| Crystal | Space group | Case | Method | Result | measured |
|---|---|---|---|---|---|
| BiSbSe2Te | - | two-dimensional crystal | LDA | lattice constant a 4.107 Å; lattice constant b 7.128 Å; height between the outermost atoms 7.190 Å | - |
| ScGa2AlO6 | R3 | - | PBEsol | lattice constant a 5.016 Å; lattice constant c 13.53 Å | - |
| B20 RuGe | - | - | PBE | lattice constant a 4.891 Å | a = 4.85 Å (cubic) |
| IrCu | R-3m | - | PBEsol | lattice constant a 2.662 Å; lattice constant c 12.65 Å | - |